Computed values

ZnCo$_{2}$HfO$_{6}$ (#33)
functional: r2SCAN+U
atomic volume: 10.2 Å³ per atom

Ti3B2 (Pnnm)
functional: r2SCAN
atomic volume: 12.0 Å³ per atom

Y$_{2}$VMoO$_{6}$ (#14)
functional: HSE06
atomic volume: 11.6 Å³ per atom

Cr$_{4}$CH$_{3}$ (#166)
functional: r2SCAN
atomic volume: 7.9 Å³ per atom

CaSn(CO$_{3}$)$_{2}$ (#148)
functional: r2SCAN
atomic volume: 13.2 Å³ per atom

ThFe3Ni2 (P6/mmm)
functional: r2SCAN
atomic volume: 14.8 Å³ per atom

Ag$_{3}$ZrNbS$_{5}$ (#2)
functional: r2SCAN+rVV10
atomic volume: 19.9 Å³ per atom

LiTiVO4 (Cmcm)
functional: r2SCAN
atomic volume: 10.7 Å³ per atom

K$_{2}$CuMn$_{2}$HS$_{4}$ (#12)
functional: r2SCAN
atomic volume: 20.7 Å³ per atom

NbMoSn$_{2}$ (#2)
functional: r2SCAN
atomic volume: 21.0 Å³ per atom

CuAuSeO$_{4}$ (#1)
functional: r2SCAN+rVV10
atomic volume: 13.1 Å³ per atom

Li$_{9}$Fe$_{6}$Cr(PO$_{4}$)$_{8}$ (#6)
functional: r2SCAN+U
atomic volume: 10.2 Å³ per atom